First-principles data

r²SCAN run on As1 In4 P2 Sb1 [P3m1] finished: softest optical mode frequency at q = 0 (negative if unstable) = 32.08 1/cm